monoclinic AgCNS, +1.5% axial strain in the [100] direction
functional: DFT (PBEsol)
orientationally averaged effective hole mass (harmonic average): 1.068 m_e
E_strain: -0.008 meV atom⁻¹
uniaxial stress (tension positive): 0.033 GPa

Ca2CN2H2 (P-3m1), in the Sr2CN2H2 lattice
functional: rev-vdW-DF2
orientationally averaged effective hole mass (harmonic average): 1.427 m_e

B2 BaS, P = 6 GPa
functional: PBEsol+D3(BJ)
remark: doubtful
orientationally averaged effective hole mass (harmonic average): 0.331 m_e

CdMnSe2 (Cm), -1.6% (001) biaxial strain
functional: r2SCAN meta-GGA
remark: doubtful
orientationally averaged effective hole mass (harmonic average): 0.433 m_e

C4H10Cl2N10Zn (C2/c), at 12 GPa
functional: HISS
remark: doubtful
orientationally averaged effective hole mass (harmonic average): 2.849 m_e

CdPb4Se5 (R-3m)
functional: DFT (PBEsol)
remark: doubtful: the gap is so narrow that the bands may be inverted
orientationally averaged effective hole mass (harmonic average): 0.166 m_e

Sb2Se4SnTe (P1)
functional: r2SCAN meta-GGA
remark: doubtful
orientationally averaged effective hole mass (harmonic average): 0.719 m_e

Sr2Nb2O7 (Cmc21), -2.4% uniaxial strain along [001], other dimensions held
functional: DFT (PBEsol)
remark: doubtful
orientationally averaged effective hole mass (harmonic average): 2.413 m_e

GaInO3 (Cmc21)
functional: LAK
orientationally averaged effective hole mass (harmonic average): 1.666 m_e

AlHO5Te (C2/c)
functional: HSE06 hybrid DFT
remark: doubtful
orientationally averaged effective hole mass (harmonic average): 3.611 m_e

Mn2SiSe4 (I-42m)
functional: HSE06 hybrid DFT
remark: doubtful
orientationally averaged effective hole mass (harmonic average): 1.424 m_e

CLiN (Pnma), sheared by +1.2% between the [001] and [010] axes
functional: HSE06 hybrid DFT
remark: doubtful
orientationally averaged effective hole mass (harmonic average): 4.559 m_e

GaI2 (Cm)
functional: rev-vdW-DF2
remark: doubtful
orientationally averaged effective hole mass (harmonic average): 0.973 m_e

Kr (Fm-3m), P = 1.5 GPa
functional: DFT-LDA
remark: doubtful
orientationally averaged effective hole mass (harmonic average): 1.478 m_e

wolframite-type GaO4Ta (P2/c), +2% (010) biaxial strain
functional: r2SCAN meta-GGA
remark: doubtful
orientationally averaged effective hole mass (harmonic average): 2.752 m_e

tetragonal O2Zr, sheared by +2.25% between the [001] and [110] axes
functional: DFT (PBEsol)
remark: doubtful
orientationally averaged effective hole mass (harmonic average): 1.543 m_e

CdLiPS4 (I-4)
functional: TASK
orientationally averaged effective hole mass (harmonic average): 1.158 m_e

Ga5Al3TeSe7 (P3m1), -1.5% biaxial strain in the (0001) plane
functional: rev-vdW-DF2
orientationally averaged effective hole mass (harmonic average): 0.261 m_e
E_strain: 4.107 meV atom⁻¹
mean biaxial stress (tension positive): -1.669 GPa

GaIn2SSe2 (P3m1), P = 0.5 GPa
functional: rev-vdW-DF2
orientationally averaged effective hole mass (harmonic average): 0.116 m_e

CdHg3Mg4S2Se6 (Cm), -2% axial strain in the [010] direction
functional: DFT (PBEsol)
remark: doubtful: the gap is so narrow that the bands may be inverted
orientationally averaged effective hole mass (harmonic average): 0.130 m_e

Na2MgH4 (I4/mmm)
functional: DFT (PBEsol)
remark: doubtful
orientationally averaged effective hole mass (harmonic average): 0.964 m_e
elastic stiffness c11: 61.77 GPa
Poisson's ratio (Voigt–Reuss–Hill average): 0.201
transverse sound velocity vt of the polycrystalline aggregate: 4.045 km/s
Debye temperature from elastic wave velocities: 576.4 K

I4LiY (P-1)
functional: rev-vdW-DF2
orientationally averaged effective hole mass (harmonic average): 0.795 m_e
energy difference ΔE with respect to the P2/m ordered configuration: -4.260 meV atom⁻¹

C6H12Se2 (P-1)
functional: rVV10
remark: doubtful
orientationally averaged effective hole mass (harmonic average): 3.735 m_e

Sr2SeTe (P4/nmm)
functional: SCAN
orientationally averaged effective hole mass (harmonic average): 0.693 m_e